Simulation summary

* ordered Al0.5In0.25Ga0.25Te (space group I222): PET-MAD-S 1.6 (machine-learned potential) formation energy from the elements -0.27 eV/atom
* FeTaN2 (space group P-6m2), (11-20) surface, 5.9 Å film: DFT-PBE average nearest-neighbor distance ⟨d_NN⟩ 1.966 Å, slab thickness between the outermost nuclei 4.368 Å, minimum atomic pair distance r_min 1.922 Å
* ordered Si0.5Ge2.5N4 (space group Cc): DFT-PBEsol formation energy from the elements -0.33 eV/atom
* bcc Ta (001) surface, 6.6 Å thick film: DFT-PBEsol E_surf 3.03 J m⁻²; vs expt.: Ta (Im-3m): mean surface energy = 2.5 J/m² (at the melting point)